## α-quartz SiO2 (P3221), C on O's site next to interstitial H, charge -1, atom: Si with 3 O at 1.65 to 1.66 Å and 1 C at 1.73 Å, 1.7 Å from the defect
PBEsol ΔSCF on r²SCAN geometries results
remark: such values missed their lab check; the frozen core may make Si's shifts 10 to 20% too large
Si 2p XPS chemical shift relative to the defect-free host: -2.57 eV

## free pair of neutral aluminum and zinc atoms, lowest-lying state found, measured from the free-atom dissociation limit
scalar-relativistic r²SCAN results
remark: not checked against measurements
V(r = 1.8 Å): 2.426 eV
V(r = 2 Å): 0.689 eV
V(r = 2.2 Å): -0.117 eV
V(r = 2.4 Å): -0.432 eV

## Br-covered Mo₃Si(110) surface with Si termination (atomic Br adlayer), simulation cell of 1.35 nm² in the surface plane
rev-vdW-DF2 results
remark: at best metastable in rev-vdW-DF2
work function of the adsorbate-covered surface at 11.8 per nm²: 5.38 eV
average Bader charge per adsorbate at a coverage of 11.8 nm⁻²: -0.38 e

## reaction TiBr4* + SiCl3* → TiBr3* + SiBrCl3* on Si-terminated C49-TiSi2(021) (axes a < c < b)
harmonic transition-state theory on r²SCAN+rVV10//rev-vdW-DF2 results
remark: the same calculation in rev-vdW-DF2 missed its lab check on barriers; the surface itself rearranges; the path may rise further; only an estimate, as no saddle converged; further bonds break past the saddle
log10(k_rev/s⁻¹) at 300 °C, per site at unit coverages: 11.1

## the reaction Co(CH2CHCH2)(CO)3* → Co(CH2CHCH)(CO)3* + H* on Co/Si-terminated CoSi(100) precovered with 14.1 Si per nm², 1.56 nm² cell
rev-vdW-DF2 results
remark: this method missed its lab check on clean surfaces' barriers; the surface itself rearranges; an adsorbed state may be short-lived
reverse Ea relative to isolated adsorbed products: 1.75 eV

## an isolated pair of neutral Ag and W atoms, lowest electronic state found, relative to the separate atoms
scalar-relativistic Hartree-Fock results
remark: not checked against measurements; lacks spin-orbit coupling, which matters here
V(r = 1.1 Å): 159.4 eV
V(r = 1.2 Å): 102.9 eV
V(r = 1.3 Å): 67.64 eV
V(r = 1.4 Å): 45.25 eV
V(r = 1.5 Å): 30.71 eV
V(r = 1.6 Å): 20.90 eV

## O vacancy complexed with added hydrogen near the interface of a HfO₂ film with its Si(001) substrate, 0.3 Å into the amorphous HfO2 from interface 1, the upper (001) face of Si against HfO2
HSE06 results
remark: one site in one model; the passivant doesn't stay bonded at the defect; its depth differs with its charge; not checked against measurements
Eb(H) at constant q = +1 (vs. free H atom, Eb > 0 means bound): 3.68 eV

## Mo/o-Hf₀.₅Zr₀.₅O₂/Mo stack in short circuit ((001)-oriented Pca2_1 film, (110)-oriented metal), 8 cation planes thick, ordered alloy, bcc Mo strained to fit the film, abrupt single-domain model, polarization counted from cubic fluorite, with 1/2 O removed and 1/2 F added for each outermost cation at its top interface, polarized toward the top interface
PBEsol with a finer k-mesh on r²SCAN+rVV10 geometries results
remark: the same calculation in HSE06 missed its lab check
electron barrier height for polarization directed away from the interface: 1.43 eV
electron barrier Φe at the interface with positive bound polarization charge: 1.28 eV
hole SBH at the interface on the tail side of the polarization vector: 2.61 eV
hole Schottky barrier height with polarization pointing toward the interface: 2.76 eV

## a regular Si-O bond near the interface of SiO2 on the polar faces of 4H-SiC, 0.1 Å into the amorphous SiO2 from interface 1, the Si face, (0001), of 4H-SiC against SiO2, total charge 0, reaction: Si-O + H2 → Si-H + H-O
RPBE results
remark: one path at one site in one model; not checked against measurements
apparent reaction barrier measured from the isolated neutral site and gaseous H₂: 2.77 eV
energy of the final state with respect to the neutral site plus free H₂: 2.02 eV

## a-Al₂O₃ with an OH site density of 7.2 sites/nm², H2 adsorbed on a full inhibitor layer of butylphosphonic acid (bound by BuPO3H2 + OH* → PC4H10O3* + H2O; 5.4 per nm²), lateral cell area: 1.11 nm²
transition-state theory on ωB97M-V//r²SCAN+rVV10 results
remark: r2SCAN+rVV10 missed its lab check on layers' densities and losses; one patch of a glass that a learned potential made; the reference surface relaxed to a lower form; the slab has a lower form
decadic logarithm of the molecular desorption rate constant in s⁻¹ at 150 °C: 12.9
decadic logarithm of the molecular desorption rate constant in s⁻¹ at 250 °C: 12.9
decadic logarithm of the molecular desorption rate constant in s⁻¹ at 350 °C: 12.8
decadic logarithm of the molecular desorption rate constant in s⁻¹ at 450 °C: 12.8

## clean NiSi(010) (Pnma setting, b the shortest axis), surface Ni atom (bonded to H and 4 Si, and to Si of the adsorbate; 0.1 Å above the adsorbate-free surface's top heavy atom) beside reacted SiH3Cl (split into SiH3 (on Ni and Si) and Cl (on Si)), surface coverage 0.89 nm⁻²
PBEsol ΔSCF on r²SCAN+rVV10 geometries results
remark: its lab check passed, but had no case like this; the thin slab distorts; the surface is metastable, as it has a lower form; other products may be lower
Ni 2p3/2 core-level shift with respect to the substrate line: -0.43 eV

## vacant O site in amorphous In–Ga–Zn oxide (In:Ga:Zn = 1:3:2), sample #5, 168 atoms
r²SCAN + transition-state theory results
remark: a learned potential made the glass; not checked against measurements
activation energy of the defect's diffusivity at charge +2, 100 to 400 °C: 1.58 eV
log D0 (base 10, D0 in cm²/s) from the Arrhenius relation D = D0 exp(-Ea/kT), q = +2, 100 to 400 °C: -0.7